Calculated properties

We ran PBE on a neutral H interstitial in rhombohedral Sb in R-3m (32-atom cell, from the pure elements) (remark: doubtful: it includes the strain energy of another functional's geometry) and found that its ΔEf is 1.2 eV.

We ran PW91 on a neutral germanium-on-silicon antisite in Ge3 N8 Si3 in R3 (28-atom cell, from the pure elements) (remark: doubtful: it includes the strain energy of another functional's geometry) and found that its ΔEf is 2.6 eV.

When a neutral vacant gallium site (next to 2 As and 2 P) in Al2 As1 Ga3 P4 in Imm2 (30-atom cell, from the pure elements) is calculated with LDA (remark: doubtful: it includes the strain energy of another functional's geometry), the ΔEf is 4.3 eV.

We ran revPBE on a neutral vacant zirconium site (site 1 of 2) in Hf1 O8 Zr3 in P-4m2 (48-atom cell, from the pure elements) (remark: doubtful: it includes the strain energy of another functional's geometry) and found that its ΔEf is 15.5 eV.

We ran PET-MAD-S 1.6+D3(BJ) (machine-learned potential) on a neutral vacant selenium site (6-fold site) in laitakarite (Bi4Se3) in R-3m (under +0.8% of biaxial strain in the (0001) plane, 28-atom cell, Bi-rich) and found that its ΔEf is 1.6 eV.

When a neutral vacant palladium site in Pd1 Pt3 Si4 in Pm (32-atom cell, from the pure elements) is calculated with PBE, the ΔEf is 1.6 eV.

When a neutral germanium-on-tin antisite (next to 3 Ge and 1 Sn) in Ge3 Sn1 in P1 (24-atom cell, Sn-rich) is calculated with PET-OMAD-S (machine-learned potential), the ΔEf is -0.2 eV.

When a neutral vacant oxygen site (next to 1 Si and 2 Ti) in titanium orthosilicate in Pnc2 (24-atom cell, from the pure elements) is calculated with MACE-MPA-0 (machine-learned potential), the ΔEf is 5.4 eV.

We ran PBEsol+D3(BJ) on neutral interstitial lithium in beta-silicon nitride in P63/m (42-atom cell, N-rich) (remark: doubtful: it includes the strain energy of another functional's geometry) and found that its ΔEf is 1.6 eV.

We ran PBE+D4 on a neutral O interstitial in Se in P3121 (27-atom cell, from the pure elements) (remark: doubtful: it includes the strain energy of another functional's geometry) and found that its ΔEf is 0.2 eV.

When neutral interstitial hydrogen in vacancy-ordered double perovskite cesium tin(IV) chloride in Fm-3m (36-atom cell, from the pure elements) is calculated with PBE, the ΔEf is 1.1 eV.

When a neutral tin-on-selenium antisite in Ge1 Se6 Sn2 in P-31m (27-atom cell, from the pure elements) is calculated with PET-MAD-S 1.6+D3(BJ) (machine-learned potential), the ΔEf is 0.7 eV.